Calculated properties

1. Sr2InTaO6 [Fm-3m]: DFT (r2SCAN) gap slope with pressure 20.0 meV/GPa, theoretical gap slope with log volume -3.33 eV, theoretical least direct gap slope with log volume -3.33 eV, hydrostatic bulk modulus 166 GPa
2. C₇H₉N₂NaO₆ [P1̄]: r²SCAN+rVV10 gap slope with pressure -77.7 meV/GPa, theoretical gap slope with log volume 1.73 eV, theoretical least direct gap slope with log volume 1.65 eV, hydrostatic bulk modulus 22.3 GPa
3. C₉H₁₁NO₆S [P1̄]: r²SCAN+rVV10 gap slope with pressure -3.3 meV/GPa, theoretical gap slope with log volume 0.05 eV, theoretical least direct gap slope with log volume 0.22 eV, hydrostatic bulk modulus 14.1 GPa
4. BGO (Bi₄Ge₃O₁₂): DFT (r2SCAN) gap slope with pressure 21.6 meV/GPa, theoretical gap slope with log volume -1.24 eV, theoretical least direct gap slope with log volume -1.13 eV, hydrostatic bulk modulus 57.4 GPa
5. C₈H₂₄N₂O₄S [P4₂/nmc]: r²SCAN+rVV10 gap slope with pressure 148 meV/GPa, theoretical gap slope with log volume -2.92 eV, theoretical least direct gap slope with log volume -2.92 eV, hydrostatic bulk modulus 19.7 GPa
6. Rb₂MnV₂O₇ [P4₂/mnm]: r²SCAN+U gap slope with pressure -4.2 meV/GPa, theoretical gap slope with log volume 0.15 eV, theoretical least direct gap slope with log volume 0.07 eV, log moment slope with log volume 0.04, hydrostatic bulk modulus 36.7 GPa
7. NiSeO3·2H2O [P21/c]: r²SCAN+U gap slope with pressure 37.2 meV/GPa, theoretical gap slope with log volume -1.96 eV, theoretical least direct gap slope with log volume -1.91 eV, log moment slope with log volume 0.00, hydrostatic bulk modulus 52.7 GPa
8. Sr₃Al₂N₄ [Pnna]: DFT (r2SCAN) gap slope with pressure 41.7 meV/GPa, theoretical gap slope with log volume -3.88 eV, theoretical least direct gap slope with log volume -3.89 eV, hydrostatic bulk modulus 93.1 GPa
9. BiNi₂InO₆ [R3]: r²SCAN+U gap slope with pressure 0.6 meV/GPa, theoretical gap slope with log volume -0.10 eV, theoretical least direct gap slope with log volume -0.51 eV, log moment slope with log volume 0.10, hydrostatic bulk modulus 163 GPa
10. C14H12S6 [C2/c]: r²SCAN+rVV10 gap slope with pressure -107 meV/GPa, theoretical gap slope with log volume 1.24 eV, theoretical least direct gap slope with log volume 1.24 eV, hydrostatic bulk modulus 11.6 GPa
11. CoGe₂F₆ [C2/c]: r²SCAN+U gap slope with pressure -22.5 meV/GPa, theoretical gap slope with log volume 0.49 eV, theoretical least direct gap slope with log volume 0.58 eV, log moment slope with log volume 0.00, hydrostatic bulk modulus 21.6 GPa
12. Na₂In₂GeS₆ [Cc]: r²SCAN+rVV10 gap slope with pressure -82.3 meV/GPa, theoretical gap slope with log volume 1.94 eV, theoretical least direct gap slope with log volume 1.94 eV, hydrostatic bulk modulus 23.6 GPa
13. CaSnIrO₆ [P3̄1c]: DFT (r2SCAN) gap slope with pressure -9.2 meV/GPa, theoretical gap slope with log volume 0.85 eV, theoretical least direct gap slope with log volume 0.98 eV, log moment slope with log volume 0.14, hydrostatic bulk modulus 92.3 GPa
14. Sr₂MnN₃ [Cmce]: DFT (r2SCAN) gap slope with pressure 2.5 meV/GPa, theoretical gap slope with log volume -0.24 eV, theoretical least direct gap slope with log volume -0.24 eV, log moment slope with log volume 0.44, hydrostatic bulk modulus 95.6 GPa
15. La₃VO₅(OH)₃ [P2₁/m]: r²SCAN+U gap slope with pressure -27.6 meV/GPa, theoretical gap slope with log volume 2.61 eV, theoretical least direct gap slope with log volume 2.53 eV, log moment slope with log volume 0.28, hydrostatic bulk modulus 94.4 GPa
16. ZnNiFe₄O₈ [R3m]: r²SCAN+U gap slope with pressure -9.6 meV/GPa, theoretical gap slope with log volume 1.83 eV, theoretical least direct gap slope with log volume -0.22 eV, log moment slope with log volume 0.08, hydrostatic bulk modulus 191 GPa
17. δ-VO(PO₄): DFT (r2SCAN) gap slope with pressure 63.2 meV/GPa, theoretical gap slope with log volume -1.83 eV, theoretical least direct gap slope with log volume -1.83 eV, hydrostatic bulk modulus 28.9 GPa
18. KSbP2Se6 [P21]: r²SCAN+rVV10 gap slope with pressure -61.0 meV/GPa, theoretical gap slope with log volume 1.11 eV, theoretical least direct gap slope with log volume 0.77 eV, hydrostatic bulk modulus 18.3 GPa
19. BaCaAg₂As₂ [P3̄m1]: r²SCAN+rVV10 gap slope with pressure 63.1 meV/GPa, theoretical gap slope with log volume -3.47 eV, theoretical least direct gap slope with log volume -3.47 eV, hydrostatic bulk modulus 54.9 GPa
20. Cd3O2Cl2 [P21/c]: DFT (r2SCAN) gap slope with pressure 24.4 meV/GPa, theoretical gap slope with log volume -1.81 eV, theoretical least direct gap slope with log volume -2.25 eV, hydrostatic bulk modulus 74.3 GPa
21. LiSH·H₂O [C2/m]: r²SCAN+rVV10 gap slope with pressure 144 meV/GPa, theoretical gap slope with log volume -3.07 eV, theoretical least direct gap slope with log volume -2.34 eV, hydrostatic bulk modulus 21.4 GPa
22. C₂₂H₃₄Co₂N₂O₂₀ [P1̄]: r²SCAN+rVV10 gap slope with pressure -48.9 meV/GPa, theoretical gap slope with log volume 1.05 eV, theoretical least direct gap slope with log volume 1.04 eV, log moment slope with log volume -0.03, hydrostatic bulk modulus 21.5 GPa
23. GeNb(PO₄)₃ [R3c]: DFT (r2SCAN) gap slope with pressure 2.6 meV/GPa, theoretical gap slope with log volume -0.23 eV, theoretical least direct gap slope with log volume -0.04 eV, hydrostatic bulk modulus 88.9 GPa
24. Ba₄YCo₃O₁₂ [Cm]: r²SCAN+U gap slope with pressure -19.2 meV/GPa, theoretical gap slope with log volume 2.30 eV, theoretical least direct gap slope with log volume 2.05 eV, log moment slope with log volume 0.92, hydrostatic bulk modulus 119 GPa
25. MgP₃O₉ [Cc]: DFT (r2SCAN) gap slope with pressure 101 meV/GPa, theoretical gap slope with log volume -3.64 eV, theoretical least direct gap slope with log volume -3.72 eV, log moment slope with log volume 0.12, hydrostatic bulk modulus 36.1 GPa
26. RbVO₂(IO₃)₂ [P1̄]: DFT (r2SCAN) gap slope with pressure -42.3 meV/GPa, theoretical gap slope with log volume 0.94 eV, theoretical least direct gap slope with log volume 0.87 eV, hydrostatic bulk modulus 22.2 GPa
27. InGaCrF₆ [C2]: r²SCAN+U gap slope with pressure -4.1 meV/GPa, theoretical gap slope with log volume 0.12 eV, theoretical least direct gap slope with log volume 0.02 eV, log moment slope with log volume 0.01, hydrostatic bulk modulus 29.5 GPa
28. C34H42Cl2N2 [P-1]: r²SCAN+rVV10 gap slope with pressure -20.7 meV/GPa, theoretical gap slope with log volume 0.24 eV, theoretical least direct gap slope with log volume 0.12 eV, hydrostatic bulk modulus 11.4 GPa
29. ZnNiFeF₆ [P4₂nm]: r²SCAN+U gap slope with pressure 18.4 meV/GPa, theoretical gap slope with log volume -2.16 eV, theoretical least direct gap slope with log volume -2.17 eV, log moment slope with log volume 0.04, hydrostatic bulk modulus 118 GPa
30. BaSi₂O₂N₂ [Cmc2₁]: DFT (r2SCAN) gap slope with pressure 16.3 meV/GPa, theoretical gap slope with log volume -1.67 eV, theoretical least direct gap slope with log volume -2.22 eV, hydrostatic bulk modulus 102 GPa
31. Sr₄NF₅ [Immm]: DFT (r2SCAN) gap slope with pressure 39.6 meV/GPa, theoretical gap slope with log volume -2.41 eV, theoretical least direct gap slope with log volume -2.51 eV, hydrostatic bulk modulus 60.9 GPa
32. Zn₅Se₄S [P3m1]: DFT (r2SCAN) gap slope with pressure 57.5 meV/GPa, theoretical gap slope with log volume -3.86 eV, theoretical least direct gap slope with log volume -3.86 eV, hydrostatic bulk modulus 67.1 GPa